DFT results

formula & case & theory & remark & log10(k1/s⁻¹), forward step, T = 200 °C & log10(k1/s⁻¹), forward step, T = 300 °C & log10(k1/s⁻¹), forward step, T = 400 °C & lg(k_rev/s⁻¹) at 300 °C, site-normalised, unit coverages \\
\hline
H2O* → OH* + H* on Ir(111) precovered with 13.6 F/nm² & 1.03 nm² cell & harmonic transition-state theory on RPBE//rev-vdW-DF2 & - & -6.0 & -2.7 & -0.3 & 9.3 \\
the reaction PH* → H* + P* on Co/Si-terminated CoSi(100) & - & harmonic transition-state theory on rev-vdW-DF2 & this method missed its lab check on barriers & 13.0 & 13.1 & 13.1 & 12.5 \\